{"formula": "AuInPt₆", "sg": "P4/mmm", "case": "neutral Pt-on-In antisite (PtIn), 32 atoms per supercell", "xc": "PBEsol", "density of states N(E) averaged over approximately E_F ± 0.4 eV [states/eV per atom]": 0.940}
{"formula": "BaCa3Al8", "sg": "R3m", "xc": "HSE06", "density of states N(E) averaged over approximately E_F ± 0.4 eV [states/eV per atom]": 0.431}
{"formula": "TaNb3Mo4", "sg": "Pmmm", "case": "neutral Nb vacancy (site 1 of 2), 32-atom cell", "xc": "r²SCAN+SOC", "density of states N(E) averaged over approximately E_F ± 0.4 eV [states/eV per atom]": 0.766}
{"formula": "IrO₂PtRaSe₄", "sg": "C2", "xc": "r2SCAN", "density of states N(E) averaged over approximately E_F ± 0.4 eV [states/eV per atom]": 0.659}
{"formula": "Cu₁₁Sb₃", "sg": "Pm", "xc": "r²SCAN-L", "density of states N(E) averaged over approximately E_F ± 0.4 eV [states/eV per atom]": 0.240}
{"formula": "Br₄Cl₂IrLi₂", "sg": "P-1", "xc": "LDA", "density of states N(E) averaged over approximately E_F ± 0.4 eV [states/eV per atom]": 0.638}
{"formula": "Pd₂Sn", "sg": "P-62m", "case": "neutral Pd vacancy (VPd) (12-fold site), 27 atoms per supercell", "xc": "PBEsol", "density of states N(E) averaged over approximately E_F ± 0.4 eV [states/eV per atom]": 0.320}
{"formula": "BaMoSe₃W₂", "sg": "P2₁/m", "xc": "PBEsol", "density of states N(E) averaged over approximately E_F ± 0.4 eV [states/eV per atom]": 0.413, "ΔH_mix relative to BaMo₃Se₃ (P63/m) and BaW₃Se₃ (P63/m) [meV per atom]": -1.707}
{"formula": "TiPt3Se8", "sg": "P-3m1", "xc": "rVV10", "density of states N(E) averaged over approximately E_F ± 0.4 eV [states/eV per atom]": 0.352}
{"formula": "NTi₂Zn MAX phase", "case": "substitutional Au on the Ti site (AuTi), 25% Au doping", "xc": "HISS", "density of states N(E) averaged over approximately E_F ± 0.4 eV [states/eV per atom]": 0.222}
{"formula": "η-Cu₃OTi₃", "case": "substitutional Bi on the Ti site (BiTi), 1 of 12 replaced", "xc": "HSE06", "density of states N(E) averaged over approximately E_F ± 0.4 eV [states/eV per atom]": 0.481}
{"formula": "MoS₃TeV", "sg": "P3m1", "case": "substitutional Cr on the Mo site (Cr_Mo) (3-fold site), 1 of 6 replaced", "xc": "SOGGA", "density of states N(E) averaged over approximately E_F ± 0.4 eV [states/eV per atom]": 0.366, "spin polarization near E_F [%]": -28.27, "total magnetic moment per cell [μB]": 4.619, "maximum atom-resolved spin moment [μB]": 0.787}